{"formula": "TiSiO4", "sg": "Cmmm", "xc": "r2SCAN+D3(BJ)", "calculated lowest direct bandgap [eV]": 1.496}
{"formula": "In2Al2AsSb3", "sg": "Imm2", "case": "at a pressure of 0.5 GPa", "xc": "PET-MAD-S 1.6 (machine-learned potential)", "V/N [A^3/atom]": 24.5}
{"formula": "BiAlSe3", "sg": "R3c", "xc": "PBE+D3(BJ)", "frequency of the lowest Γ-point optical mode (negative values denote imaginary frequencies) [1/cm]": 49.36}
{"formula": "SnGe", "sg": "F-43m", "xc": "WC", "Hill-averaged shear modulus GH [GPa]": 30.34, "VRH Young's modulus [GPa]": 76.22, "total energy with respect to the P3m1 structure [meV atom⁻¹]": -53.08, "Poisson's ratio νH in the Hill approximation": 0.256, "empirical-model Hv [GPa]": 4.582, "longitudinal wave velocity of the polycrystalline aggregate [km/s]": 4.125}
{"formula": "TaP", "sg": "P-6m2", "xc": "RPBE", "average DOS within approximately ±0.2 eV of the Fermi level [states/eV per atom]": 0.150, "Fermi velocity averaged over the Fermi surface [10⁵ m/s]": 4.141}
{"formula": "C15 CaPd2", "sg": "Fd-3m", "case": "at 4 GPa", "expt.": "CaPd2 (C15 Cu2Mg type, Fd-3m) at ambient pressure: a = 7.665 Å", "xc": "r2SCAN meta-GGA", "lattice constant a [angstrom]": 7.591, "density ρ [g/cm³]": 7.682, "mean distance to the closest neighbouring atom [angstrom]": 2.838, "minimum first-shell coordination distance d_min of Pd [angstrom]": 2.684, "maximum first-shell bond length around palladium [angstrom]": 2.684, "dilatation ΔV/V [%]": -3.454}
{"formula": "BeZnSeTe", "sg": "P3m1", "xc": "PET-MAD-S 1.6 (machine-learned potential)", "V/N [A^3/atom]": 22.9}
{"formula": "GaAlN2", "sg": "R3m", "xc": "DFT-LDA", "remark": "doubtful: it includes the strain energy of another functional's geometry", "formation energy per atom [eV atom⁻¹]": -1.28}